{"formula": "Ga-Zn-O in the amorphous phase (Ga:Zn at. ratio 1:2)", "case": "Zn atom (neighbours O at 1.95, 1.95, 1.97 and 2.02 Å; nearest metal Zn at 2.77 Å; 4.14 Å from the defect) at an O vacancy (charge +1; the missing O was bonded to 1 Ga and 2 Zn; nearest metals Ga at 1.7 Å, Zn at 1.9 Å, Zn at 2.3 Å, Ga at 3.0 Å and Ga at 3.5 Å)", "xc": "LAK on r2SCAN geometries", "remark": "a learned potential made the glass; this form is never the stable one in HSE06", "local s spin magnetization inside the PAW sphere [electrons]": 0.001, "on-site p spin magnetisation within the PAW radius [electrons]": 0.000, "net spin of d character in the atom's projector augmented-wave sphere [electrons]": 0.002}
{"formula": "bare Mo(110) surface", "case": "surface Mo atom (bonded to 10 Mo, and to Si of the adsorbate; level with the adsorbate-free surface's top heavy atom) beside the adsorbed product of the step SiMe3(NMe2) → SiMe3* + NMe2*, coverage 0.89 × 10¹⁴ cm⁻²", "xc": "RPBE ΔSCF on r2SCAN+rVV10 geometries", "remark": "its lab check passed, but had no case like this; the product may have lower forms", "Mo 3d5/2 core-level binding energy (CLBE, Fermi-level reference, aligned to one measured peak) [eV]": 227.58, "Mo 3d5/2 relative binding energy (substrate line set to zero) [eV]": -0.32}